Computed values

HSE gives Fe at an interstitial site (Fe_i) in Al4Sb3As in P-43m (ordered structure, atoms exchanged with the bulk elements) (remark: a lower state may be missing; a hybrid suits this metal reservoir poorly; not checked against measurements) a defect formation energy with EF halfway between the VBM and CBM of 1.15 eV, a lowest-formation-energy charge state at midgap of 1 e, a formation energy at the VBM for charge state +1 of 0.44 eV and a formation energy at the VBM for charge state 0 of 1.82 eV.
rev-vdW-DF2 with HSE06 band edges gives Ir on In's site in InAl3P4 in P-43m (an ordered alloy, with the pure elements as reservoirs) (remark: not checked against measurements) a defect formation energy with EF halfway between the VBM and CBM of 1.90 eV and a lowest-formation-energy charge state at midgap of 0.00 e.